Formula & Method & Remark & Result \\
\hline
Eu/Cd2SeTe(001) Schottky contact & r2SCAN with HSE06 band edges & this method failed a lab check: a barrier's change between two contacts on one III–V crystal; this method failed a lab check: a barrier's change between two nitrides or other such compounds on Si or Ge & n-type barrier height -0.530 eV; p-type barrier height 1.63 eV \\
W/AlAs(110) Schottky contact & r2SCAN with HSE06 band edges & this method failed a lab check: a barrier's change between two contacts on one III–V crystal; this method failed a lab check: a barrier's change between two nitrides or other such compounds on Si or Ge & n-type barrier height 0.576 eV; p-type barrier height 1.42 eV \\
Nb3Pt(110)/MgSiN2(010) stack, fit 2 & r2SCAN+rVV10 with HSE06 band edges & this method failed a lab check: a barrier's change between two metals on one substrate & n-type barrier height 2.45 eV; p-type barrier height 3.13 eV \\
monolayer WSi2N4 on RuAl(110) & r2SCAN+rVV10 with HSE06 band edges & this method failed a lab check: a barrier's change between two contacts, against spectra & n-type barrier height 1.24 eV; p-type barrier height 1.45 eV \\
monolayer MoSe2 on NiSi2(111) & r2SCAN+rVV10 with HSE06 band edges & this method failed a lab check: a barrier's change between two contacts, against spectra & n-type barrier height 0.710 eV; p-type barrier height 1.09 eV \\
NdSb(100)/SnO2(100) stack & r2SCAN+rVV10 with HSE06 band edges & this method failed a lab check: a barrier's change between two metals on one substrate; 4f levels left out & n-type barrier height -0.569 eV; p-type barrier height 3.42 eV \\
monolayer MoS2 on VS2 & r2SCAN+rVV10 with HSE06 band edges & this method failed a lab check: a barrier's change between two contacts, against spectra & n-type barrier height 1.32 eV; p-type barrier height 0.759 eV \\
CoAl(100)/LaP(100) stack & r2SCAN+rVV10 with HSE06 band edges & this method failed a lab check: a barrier's change between two metals on one substrate & n-type barrier height -0.336 eV; p-type barrier height 0.410 eV \\
Be(0001) on La2O3(0001) (A-type sesquioxide structure) & r2SCAN+rVV10 with HSE06 band edges & - & n-type barrier height 2.37 eV \\
CuZn(110) contact to ML PdSe2 & r2SCAN+rVV10 with HSE06 band edges & the sheet didn't stay whole; this method failed a lab check: a barrier's change between two contacts, against spectra & n-type barrier height 1.19 eV; p-type barrier height 1.06 eV \\
Pd(110)/AlSb(110) stack, fit 2 & r2SCAN+rVV10 with HSE06 band edges & this method failed a lab check: a barrier's change between two metals on one substrate & n-type barrier height 1.11 eV; p-type barrier height 0.444 eV \\
HfN(100) contact to ML ZrNCl & r2SCAN+rVV10 with HSE06 band edges & this method failed a lab check: a barrier's change between two contacts, against spectra & n-type barrier height -0.229 eV; p-type barrier height 3.11 eV \\